Calculations on PdLa2Si (No. 38) with PBEsol yield a lowest optical phonon at the zone centre (negative if imaginary) of 66.70 cm⁻¹.

Calculations on Nb3TiCN2 (Imm2) with HSE06 yield a calculated band gap of 0.00 eV.

With PBEsol, we obtain for hexagonal cadmium selenide (-0.75% uniaxial strain along [11-20]) a calculated band gap of 0.52 eV. Measurements on unstrained CdSe (P63mc) find a band gap of 1.74 eV (300 K).

Calculations on In4PBi2Sb (No. 115) with PBEsol (remark: without LO-TO splitting) yield a highest zone-center phonon of 256 cm-1.